Simulation summary

Within DFT-HSE06, Ga substituting for Al in NbRu3Al2 [P4/mmm] (1 in 8) is found to have a substitution energy of 0.72 eV.
Within SCAN, the Cl$_{C}$ defect (2-fold site) in magnesium sesquicarbide [#14] (on 1 of 18 sublattice sites) is found to have a net spin moment of the cell of 1 μB and a largest spin moment on one atom of 0.172 μB.
The Al$_{Ge}$ defect in Ge4 N8 Si1 Sn1 [#82] (on 1 of 8 sublattice sites) was studied in TASK, where its theoretical widest gap near the Fermi level equals 2.875 eV and its theoretical gap between filled and empty levels equals 0.000 eV.
Se2 Te1 Zr3 [#155] was studied in PET-OMAD-S (machine-learned potential), where its formation energy equals -1.27 eV per atom.
As1 In5 N1 P1 Sb2 [#6] was studied in DFT-r2SCAN (remark: doubtful: it includes the strain energy of another functional's geometry), where its energy of mixing from In5NP2Sb2 and In5NAs2Sb2 in the R3m structure equals 0.538 meV/atom.
Within optPBE-vdW, the (11-20) surface of SrGa5 [P6/mmm] (11.4 Å film) is found to have a theoretical band gap of 0.00 eV.
The (010) facet of La3 N1 Se1 Te1 [#11] (4.2 Å slab) was studied in r2SCAN+SOC (remark: doubtful: it includes the strain energy of another functional's geometry), where its surface energy equals 0.73 J/m².
Within DFT-PBEsol, Cu1 Ir2 Zr1 [#123] is found to have a formation energy of -0.54 eV per atom.
Within PBE0, the Ta$_{Cu}$ defect in copper(I) tetracyanoborate [#215] (on 1 of 4 sublattice sites) is found to have a theoretical widest gap near the Fermi level of 2.318 eV and a theoretical gap between filled and empty levels of 2.071 eV.
The (110) facet of Ag3 Hf2 Ni1 [#99] (4.8 Å slab) was studied in PET-OMat-S (machine-learned potential), where its surface energy equals 1.25 J/m².
The (100) surface of Hf2ZrNbN4 [I-4m2] (9.0 Å film) was studied in DFT-HSE06 (remark: doubtful: it includes the strain energy of another functional's geometry), where its surface energy equals 1.54 J/m².
The Pb$_{In}$ defect (site 2 of 2) in Al2 As5 B1 In2 [#160] (on 1 of 8 sublattice sites) was studied in mBEEF (remark: doubtful: it includes the strain energy of another functional's geometry), where its substitution energy equals 1.35 eV.